DFT results

r²SCAN+rVV10 gives the lithium indium telluride Li5In2Te (space group P3m1) a mass per unit volume of 3.93 g/cm^3, an energy relative to the most stable decomposition products of 101 meV per atom, a cohesive energy of the solid of 2.56 eV/atom and an electronic density of states at the Fermi level N(E_F) of 0.19 per eV per atom.

r2SCAN gives Ba2ThGeO6 (space group Fm-3m) a mass per unit volume of 7.53 g/cm^3, an energy relative to the most stable decomposition products of 126 meV per atom and a cohesive energy of the solid of 6.13 eV/atom.

r2SCAN gives RbBS2 (space group R-3c) a mass per unit volume of 2.42 g/cm^3, an energy relative to the most stable decomposition products of -43 meV per atom and a cohesive energy of the solid of 4.24 eV/atom.

r2SCAN gives intermetallic Gd10Mg4Zn5 (space group I4/m) a mass per unit volume of 6.78 g/cm^3, an energy relative to the most stable decomposition products of 72 meV per atom, a cohesive energy of the solid of 3.02 eV/atom and an electronic density of states at the Fermi level N(E_F) of 0.73 per eV per atom.

PBE gives calcium tetrafluoroberyllate (space group Fmm2) a mass per unit volume of 2.79 g/cm^3, an energy relative to the most stable decomposition products of 21 meV per atom and a cohesive energy of the solid of 5.31 eV/atom.

r2SCAN predicts that the rubidium zinc iron sulfide Rb2ZnFe2S4 (space group P4_2/nnm) has a mass per unit volume of 3.73 g/cm^3, an energy relative to the most stable decomposition products of 79 meV per atom and a cohesive energy of the solid of 3.62 eV/atom.

r²SCAN+rVV10 gives the rubidium chromium sulfide Rb4Cr6S7 (space group Amm2) a mass per unit volume of 3.50 g/cm^3, an energy relative to the most stable decomposition products of 50 meV per atom and a cohesive energy of the solid of 3.78 eV/atom.

r2SCAN predicts that Ca2P2S6 (space group P2_1/c) has a mass per unit volume of 2.50 g/cm^3, an energy relative to the most stable decomposition products of -126 meV per atom and a cohesive energy of the solid of 4.11 eV/atom.

r²SCAN+rVV10 gives GdPtCu2Zn2 (space group Imm2) a mass per unit volume of 11.35 g/cm^3, an energy relative to the most stable decomposition products of 29 meV per atom, a cohesive energy of the solid of 4.18 eV/atom and an electronic density of states at the Fermi level N(E_F) of 0.42 per eV per atom.

r2SCAN gives the titanium niobium sulfide TiNb3S6 (space group P6_322) a mass per unit volume of 4.73 g/cm^3, a cohesive energy of the solid of 5.64 eV/atom and an electronic density of states at the Fermi level N(E_F) of 0.033 per eV per atom.

r²SCAN+rVV10 predicts that Cs2CaMgF6 (space group Fm-3m) has a mass per unit volume of 4.61 g/cm^3, an energy relative to the most stable decomposition products of 4 meV per atom and a cohesive energy of the solid of 4.76 eV/atom.

When BaCoO3 (BaNiO3 type, P63/mmc) is measured, the density is 6.1 g/cm³. r2SCAN predicts that BaCoO3 (space group R-3m) has a mass per unit volume of 6.52 g/cm^3, an energy relative to the most stable decomposition products of 65 meV per atom, a cohesive energy of the solid of 5.04 eV/atom and an electronic density of states at the Fermi level N(E_F) of 0.42 per eV per atom.

In the lab, YAlO3 (Pnma) shows a density of 5.37 g/cm³ (298 K, Ce-activated). r2SCAN gives YAlO3 (space group R-3c) a mass per unit volume of 5.39 g/cm^3 and a cohesive energy of the solid of 6.86 eV/atom.

r2SCAN gives AgCdF4 (space group I4/mcm) a mass per unit volume of 6.14 g/cm^3, an energy relative to the most stable decomposition products of -4 meV per atom and a cohesive energy of the solid of 3.16 eV/atom.

r²SCAN+rVV10 gives Zr3N2S2Cl2 (space group P-3m1) a mass per unit volume of 4.17 g/cm^3, an energy relative to the most stable decomposition products of 6 meV per atom and a cohesive energy of the solid of 6.09 eV/atom.

r²SCAN+rVV10 predicts that lead fluoride iodide (space group R-3m) has a mass per unit volume of 6.79 g/cm^3, an energy relative to the most stable decomposition products of 78 meV per atom and a cohesive energy of the solid of 3.42 eV/atom.

r²SCAN+U predicts that Sr2MnO3F (space group P4/nmm) has a mass per unit volume of 5.11 g/cm^3 and an energy relative to the most stable decomposition products of 26 meV per atom.

r2SCAN predicts that the calcium nickel boride CaNi4B (space group P6/mmm) has a mass per unit volume of 6.48 g/cm^3, a cohesive energy of the solid of 4.76 eV/atom and an electronic density of states at the Fermi level N(E_F) of 0.519 per eV per atom.

r2SCAN predicts that intermetallic Ta3Os (space group Pm-3n) has a mass per unit volume of 17.94 g/cm^3, a cohesive energy of the solid of 8.37 eV/atom and an electronic density of states at the Fermi level N(E_F) of 0.60 per eV per atom.

PBE predicts that the gadolinium magnesium silicide Gd2MgSi2 (space group P4/mbm) has a mass per unit volume of 5.88 g/cm^3, an energy relative to the most stable decomposition products of -57 meV per atom, a cohesive energy of the solid of 4.30 eV/atom and an electronic density of states at the Fermi level N(E_F) of 0.34 per eV per atom.

r2SCAN gives Ra2Cu3O4Br2 (space group I4/mmm) a mass per unit volume of 5.91 g/cm^3, an energy relative to the most stable decomposition products of 2 meV per atom, a cohesive energy of the solid of 4.20 eV/atom and an electronic density of states at the Fermi level N(E_F) of 0.15 per eV per atom.

r2SCAN predicts that the sodium copper iron oxide NaCuFe2O4 (space group Pc) has a mass per unit volume of 4.41 g/cm^3, an energy relative to the most stable decomposition products of 53 meV per atom and a cohesive energy of the solid of 4.68 eV/atom.

vdW-DF-cx predicts that La2GeI2 (space group P-3m1) has a mass per unit volume of 5.46 g/cm^3 and an energy relative to the most stable decomposition products of -2 meV per atom.

r2SCAN gives Ca2SiB7 (space group Pnma) a mass per unit volume of 2.64 g/cm^3, an energy relative to the most stable decomposition products of 30 meV per atom, a cohesive energy of the solid of 5.68 eV/atom and an electronic density of states at the Fermi level N(E_F) of 0.12 per eV per atom.

r2SCAN gives KAuTe (space group Pmma) a mass per unit volume of 5.52 g/cm^3, an energy relative to the most stable decomposition products of 11 meV per atom and a cohesive energy of the solid of 2.94 eV/atom.

r²SCAN+rVV10 gives the magnesium manganese telluride MgMn3Te4 (space group Fdd2) a mass per unit volume of 5.89 g/cm^3, an energy relative to the most stable decomposition products of 20 meV per atom and a cohesive energy of the solid of 3.43 eV/atom.

r²SCAN+D3 predicts that MgSi(OH)6 (space group R3) has a mass per unit volume of 2.65 g/cm^3 and an energy relative to the most stable decomposition products of 40 meV per atom.

r²SCAN+U predicts that MnFe2O2F4 (space group Pbcn) has a mass per unit volume of 4.45 g/cm^3 and an energy relative to the most stable decomposition products of -11 meV per atom.

PBE predicts that intermetallic TaNiGa (space group F-43m) has a mass per unit volume of 10.82 g/cm^3 and a cohesive energy of the solid of 5.51 eV/atom.

r²SCAN+rVV10 predicts that NaOH·3H2O (space group Pc) has a mass per unit volume of 1.75 g/cm^3, an energy relative to the most stable decomposition products of 21 meV per atom and a cohesive energy of the solid of 3.58 eV/atom.

In the lab, CdSe (F-43m) shows a density of 5.66 g/cm³ (zinc blende). In the lab, CdSe (P63mc) shows a cohesive energy of 2.46 eV per atom (Born-Haber cycle). r2SCAN gives cubic cadmium(II) selenide (space group F-43m) a mass per unit volume of 5.51 g/cm^3, an energy relative to the most stable decomposition products of -415 meV per atom and a cohesive energy of the solid of 2.56 eV/atom.

As measured, MgAl2H8 (P-3m1) has a density of 1.1 g/cm³. r²SCAN+rVV10 predicts that magnesium aluminium hydride (space group C2/m) has a mass per unit volume of 1.38 g/cm^3, an energy relative to the most stable decomposition products of 25 meV per atom and a cohesive energy of the solid of 2.65 eV/atom.